| Formula | Symmetry | Functional | Result |
|---|---|---|---|
| Sb₃AsO₄F₄ | P1, #1 | rVV10 | mean nearest-neighbour (NN) distance of antimony for a coordination number of 3 2.044 Å |
| Sb₂AsP₉ | P1, #1 | rVV10 | mean nearest-neighbour (NN) distance of antimony for a coordination number of 3 2.631 Å |
| Y2BiSbS6 | Pm | r²SCAN | mean nearest-neighbour (NN) distance of antimony for a coordination number of 3 2.544 Å; mean nearest-neighbour (NN) distance of bismuth for a coordination number of 3 2.635 Å |
| SbAs₃O₄F₄ | P1, #1 | rVV10 | mean nearest-neighbour (NN) distance of antimony for a coordination number of 3 2.024 Å |